Computed values

* bare MgO(100), surface Mg atom (bonded to 5 O; 2.2 Å below the adsorbate-free surface's top heavy atom) beside reacted NF3 (split into FN (on Mg and O) and 2 × F (on Mg)), coverage 0.71 per nm²: PBEsol ΔSCF on r²SCAN+rVV10 geometries (remark: its lab check passed, but had no case like this; its calibration, in a metal, may not carry over; other products may be lower) binding energy Eb of the magnesium 2p3/2 level with respect to the vacuum level of the surface without adsorbates (calibrated to one measured line) 53.49 eV